DFT results

ZnB2S4O16 [#14] / r²SCAN / B/G 1.82 / longitudinal sound velocity vL 5.69 km/s / transverse speed of sound 3.20 km/s / average sound speed v_avg 3.56 km/s / Debye temperature θD 467 K / minimum lattice thermal conductivity 1.3 W/(m K)
Sr2NbMoO6 [Fm-3m] / r2SCAN+U / main component Vzz of the EFG tensor at O 1.76 ×10²¹ V/m² / O-site field-gradient asymmetry parameter 0.17 / magnitude of CQ(O) 1.09 MHz / highest NQR transition frequency for O 0.326 MHz
BeHg3Se4 [#121] / GW (G₀W₀@HSE06) / computed Eg 1.1 eV
K2P2S6 [#71] / HSE06 / computed Eg 2.6 eV
AuRb2Br7 [#139] / r2SCAN+rVV10 / V/N 35 Å3/atom
Ga3Ca8 [#2] / r²SCAN / net magnetic moment μ 0.0 μB/atom
SnCs2Te4 [#62] / r2SCAN+rVV10 / bulk modulus K 16 GPa
TiIr4Zn2Ga [P4/mmm] / r²SCAN / PDOS(EF) of titanium 3d orbitals per eV per atom of Ti 0.25 / PDOS(EF) of iridium 5d orbitals per eV per atom of Ir 0.20 / PDOS(EF) of zinc 3d orbitals per eV per atom of Zn 0.009 / PDOS(EF) of gallium 4s orbitals per eV per atom of Ga 0.010 / PDOS(EF) of gallium 4p orbitals per eV per atom of Ga 0.064